Within r2SCAN, Cu in the Mo Σ17 (530)[001] symmetric tilt GB (bcc) (on the Mo site under the strongest compression, 1 solute/0.87 nm²) (remark: this method missed its lab check) is found to have a segregation energy from a substitutional site in bulk Mo (negative if bound) of -0.58 eV.